{"compound": "AgPdY2", "space_group": "Fm-3m", "method": "PBEsol", "volume [Å³ per atom]": 21.8}
{"compound": "TeTi2", "space_group": "P6_3/mmc", "method": "r2SCAN+rVV10", "calculated band gap [eV]": 0.00}